Computed values

formula & system & theory & remark & result \\
\hline
amorphous In-Zn oxide (In:Zn = 1:5) & Zn atom (bonded to 4 O; 3.97 Å from the defect) at interstitial H (charge -1; as H on metal; nearest metals Zn at 1.6 Å, Zn at 1.7 Å, Zn at 2.4 Å, Zn at 2.5 Å and In at 3.1 Å) & HSE06 on r2SCAN geometries & such values missed their lab check; a learned potential made the glass; usually not the lowest form at this charge; the sign means little, as η is near 1 & zinc-67 quadrupolar coupling C_Q -26.4 MHz \\
a-GaZnO (Ga:Zn = 1:5) & Zn atom (bonded to 4 O; 3.79 Å from the defect) at an O vacancy holding one H (charge -1; as H on metal; the missing O was bonded to 4 Zn; nearest metals Zn at 1.9 Å, Zn at 2.0 Å, Zn at 2.1 Å, Zn at 2.2 Å and Zn at 3.4 Å) & HSE06 on r2SCAN geometries & such values missed their lab check; a learned potential made the glass; it may ionize in a larger cell; metals trap two of the electrons, and in HSE06 such forms are almost never as stable as charge +1 & zinc-67 quadrupolar coupling C_Q -10.8 MHz \\
amorphous multicomponent oxide with In, Ga and Zn cations in a mole ratio of 2:1:2 & Zn atom (bonded to 5 O at 1.95 to 2.32 Å), defect-free, quenched sample 7 & LAK on r2SCAN geometries & such values missed their lab check; a learned potential made the glass & zinc-67 quadrupolar coupling C_Q -11.0 MHz \\
amorphous In-Zn oxide (In:Zn = 1:1) & Zn atom (bonded to 3 O; to 4 O without the defect; 1.97 Å from the defect) at an O vacancy with one H 2.3 Å away (charge -1; as H on metal; the missing O was bonded to 1 In and 3 Zn; the metals nearest to the vacant site are In at 1.9 Å, Zn at 2.0 Å, Zn at 2.2 Å, Zn at 2.2 Å and In at 3.0 Å) & LAK on r2SCAN geometries & such values missed their lab check; a learned potential made the glass; it may ionize in a larger cell; metals trap two of the electrons, and in HSE06 such forms are almost never as stable as charge +1 & zinc-67 quadrupolar coupling C_Q -13.1 MHz \\
InGaZnO$_4$ (amorphous, quench rate = 3 K/ps) & Zn atom (bonded to 4 O; 2.66 Å from the defect) at an O vacancy (charge +2; the missing O was bonded to 1 In, 1 Ga and 1 Zn; nearest metals In at 2.1 Å, Ga at 2.4 Å, Zn at 2.7 Å, Ga at 3.6 Å and Ga at 3.7 Å) & HSE06 on r2SCAN geometries & such values missed their lab check; a learned potential made the glass; includes a lasting rearrangement of the glass & zinc-67 quadrupolar coupling C_Q 37.4 MHz \\
amorphous multicomponent oxide with In, Ga and Zn cations in a mole ratio of 1:3:6 & Zn atom (bonded to 4 O; 3.11 Å from the defect) at an O vacancy holding one H (charge -1; as H on metal; the missing O was bonded to 3 In and 1 Zn; nearest metals In at 2.1 Å, Zn at 2.3 Å, In at 2.4 Å, In at 2.4 Å and In at 3.1 Å) & HSE06 on r2SCAN geometries & such values missed their lab check; a learned potential made the glass; it may ionize in a larger cell; metals trap two of the electrons, and in HSE06 such forms are almost never as stable as charge +1 & zinc-67 quadrupolar coupling C_Q 23.5 MHz \\
amorphous multicomponent oxide with In, Ga and Zn cations in a mole ratio of 3:1:1 & Zn atom (bonded to 4 O at 1.96 to 1.98 Å), defect-free, quenched sample 5 & r2SCAN with semicore states & such values missed their lab check; a learned potential made the glass & zinc-67 quadrupolar coupling C_Q 17.8 MHz \\
a-InZnO (In:Zn = 1:3) & Zn atom (bonded to 5 O; 2.73 Å from the defect) at an O vacancy with one H 2.2 Å away (charge -1; as H on metal; the missing O was bonded to 1 In and 3 Zn; the metals nearest to the vacant site are Zn at 1.6 Å, In at 1.9 Å, Zn at 2.1 Å, Zn at 2.2 Å and Zn at 3.2 Å) & r2SCAN & such values missed their lab check; a learned potential made the glass; the structure isn't a minimum in HSE06; it may ionize in a larger cell; metals trap two of the electrons, and in HSE06 such forms are almost never as stable as charge +1 & zinc-67 quadrupolar coupling C_Q 12.1 MHz; quadrupolar asymmetry parameter η$_Q$ 0.58 \\
amorphous Ga-Zn oxide (Ga:Zn = 1:2) & Zn atom (bonded to 4 O; 3.48 Å from the defect) at an O vacancy with one H 2.6 Å away (charge -1; as H on metal; the missing O was bonded to 4 Zn; the metals nearest to the vacant site are Zn at 1.5 Å, Zn at 1.6 Å, Zn at 1.8 Å, Zn at 2.1 Å and Zn at 3.5 Å) & r2SCAN & such values missed their lab check; a learned potential made the glass; metals trap two of the electrons, and in HSE06 such forms are almost never as stable as charge +1 & zinc-67 quadrupolar coupling C_Q 28.0 MHz; quadrupolar asymmetry parameter η$_Q$ 0.55 \\
amorphous multicomponent oxide with In, Ga and Zn cations in a mole ratio of 2:1:3 & Zn atom (bonded to 4 O; 3.63 Å from the defect) at an O vacancy (charge +2; the missing O was bonded to 2 In and 1 Zn; nearest metals In at 2.3 Å, In at 2.5 Å, Zn at 2.8 Å, Ga at 2.9 Å and Ga at 3.0 Å) & HSE06 on r2SCAN geometries & such values missed their lab check; a learned potential made the glass & zinc-67 quadrupolar coupling C_Q 18.8 MHz \\
a-InZnO (In:Zn = 1:2) & Zn atom (bonded to 5 O; to 4 O without the defect; 3.60 Å from the defect) at an O vacancy holding one H (charge +1; as H on metal; the missing O was bonded to 1 In and 3 Zn; nearest metals Zn at 1.9 Å, Zn at 1.9 Å, In at 2.4 Å, Zn at 2.8 Å and In at 3.0 Å) & r2SCAN & such values missed their lab check; a learned potential made the glass; includes a lasting rearrangement of the glass & zinc-67 quadrupolar coupling C_Q 17.3 MHz; quadrupolar asymmetry parameter η$_Q$ 0.32 \\
amorphous multicomponent oxide with In, Ga and Zn cations in a mole ratio of 1:1:4 & Zn atom (bonded to 4 O; 3.32 Å from the defect) at an O vacancy holding one H (charge -1; as H on metal; the missing O was bonded to 1 In and 2 Zn; nearest metals Zn at 1.6 Å, Zn at 1.8 Å, In at 1.8 Å, Zn at 2.8 Å and In at 2.9 Å) & HSE06 on r2SCAN geometries & such values missed their lab check; a learned potential made the glass; metals trap two of the electrons, and in HSE06 such forms are almost never as stable as charge +1 & zinc-67 quadrupolar coupling C_Q 15.3 MHz \\
a-GaZnO (Ga:Zn = 2:1) & Zn atom (bonded to 5 O; 3.50 Å from the defect) at interstitial H (charge -1; as H on metal; nearest metals Ga at 1.7 Å, Zn at 1.8 Å, Ga at 2.2 Å, Zn at 3.0 Å and Ga at 3.1 Å) & LAK on r2SCAN geometries & such values missed their lab check; a learned potential made the glass; usually not the lowest form at this charge & zinc-67 quadrupolar coupling C_Q 23.6 MHz \\
a-InZnO (In:Zn = 2:1) & Zn atom (bonded to 4 O at 1.89 to 2.12 Å), defect-free, quenched sample 6 & r2SCAN with semicore states & such values missed their lab check; a learned potential made the glass & zinc-67 quadrupolar coupling C_Q -31.6 MHz \\
amorphous multicomponent oxide with In, Ga and Zn cations in a mole ratio of 5:1:6 & Zn atom (bonded to 4 O at 1.94 to 2.02 Å), defect-free, quenched sample 5 & LAK on r2SCAN geometries & such values missed their lab check; a learned potential made the glass & zinc-67 quadrupolar coupling C_Q 22.9 MHz \\
amorphous multicomponent oxide with In, Ga and Zn cations in a mole ratio of 1:1:2 & Zn atom (bonded to 4 O; 3.75 Å from the defect) at an O vacancy with one H 3.4 Å away (charge -1; as H on metal; the missing O was bonded to 1 Ga and 3 Zn; the metals nearest to the vacant site are Zn at 1.5 Å, Ga at 1.6 Å, Zn at 2.8 Å, Zn at 3.3 Å and Zn at 3.4 Å) & r2SCAN & such values missed their lab check; a learned potential made the glass; metals trap two of the electrons, and in HSE06 such forms are almost never as stable as charge +1 & zinc-67 quadrupolar coupling C_Q 20.4 MHz; quadrupolar asymmetry parameter η$_Q$ 0.28 \\
amorphous Ga-Zn oxide (Ga:Zn = 1:1) & Zn atom (bonded to 4 O; 3.87 Å from the defect) at an O vacancy holding one H (charge -1; as H on metal; the missing O was bonded to 1 Ga and 3 Zn; nearest metals Zn at 1.7 Å, Ga at 1.7 Å, Zn at 1.8 Å, Zn at 2.1 Å and Zn at 3.7 Å) & r2SCAN & such values missed their lab check; a learned potential made the glass; it may ionize in a larger cell; metals trap two of the electrons & zinc-67 quadrupolar coupling C_Q 18.9 MHz; quadrupolar asymmetry parameter η$_Q$ 0.34 \\